KCuTe in P6_3/mmc by HSE06, on the structure from r2SCAN, of the electrons alone, at long wavelengths => index of refraction calculated with HSE06 2.381, HSE06 birefringence 0.620
Ag2GeO3 in P212121 by HSE06, on the structure from r2SCAN, of the electrons alone, at long wavelengths => index of refraction calculated with HSE06 2.080, HSE06 birefringence 0.029